Computed values

Within DFT-PBEsol, a neutral W vacancy defect (site 2 of 2) in W2Mo2Se7Te (P3m1, #156) (36 atoms per supercell, pure elements as reference) (remark: doubtful: it includes the strain energy of another functional's geometry) is found to have a defect formation energy of 4.92 eV. A neutral Tl-on-Sb antisite defect in TlSbPBr (R3m, #160) (28 atoms per supercell, pure elements as reference) was studied in DFT-PBEsol, where its defect formation energy equals 0.21 eV. A neutral Ru-on-Ir antisite in TiRuIrAl (P4mm) (32-atom cell, from the pure elements) was studied in DFT-PBEsol, where its defect formation energy equals 0.02 eV. A neutral As vacancy defect (site 1 of 4) in Ga3PAs2 (P3m1, #156) (36 atoms per supercell, pure elements as reference) was studied in DFT-PBE, where its defect formation energy equals 2.91 eV. Neutral H at an interstitial site in Ba2ZrTiO6 (P4mm, #99) (30 atoms per supercell, pure elements as reference) was studied in MACE-MPA-0 (machine-learned potential), where its defect formation energy equals 0.33 eV. A neutral Si vacancy defect (site 6 of 6) in Ge2Si3 (R3m, #160) (supercell of 40 atoms, under germanium-rich conditions) was studied in DFT (LDA) (remark: doubtful: it includes the strain energy of another functional's geometry), where its defect formation energy equals 2.64 eV. Within DFT-PBE, a neutral As vacancy defect in Li2Fe2PAs (P4mm, #99) (24 atoms per supercell, pure elements as reference) (remark: doubtful: it includes the strain energy of another functional's geometry) is found to have a defect formation energy of 2.81 eV. Within SevenNet-0 (machine-learned potential), a neutral Ta vacancy defect (next to 4 As and 2 P) in Ta2AsP (Imm2, #44) (36 atoms per supercell, pure elements as reference) is found to have a defect formation energy of 1.25 eV. A neutral H interstitial in SiGe7 (Cmm2) (under -1% of biaxial strain in the (110) plane, 32-atom cell, Si-rich) was studied in DFT (LDA) (remark: doubtful: it includes the strain energy of another functional's geometry), where its defect formation energy equals 1.32 eV. Neutral N at an interstitial site in Nb (32 atoms per supercell, pure elements as reference) was studied in PET-OMAD-S (machine-learned potential), where its defect formation energy equals -2.53 eV. Within DFT-PBE, a neutral Mn-on-Ti antisite defect in MnTiO3-II (40 atoms per supercell, pure elements as reference) is found to have a defect formation energy of 4.18 eV. Within PBE+D3, a neutral Cd vacancy defect (next to 2 S and 4 Se) in Cd2SSe (P4/mmm, #123) (32 atoms per supercell, pure elements as reference) (remark: doubtful: it includes the strain energy of another functional's geometry) is found to have a defect formation energy of 2.36 eV.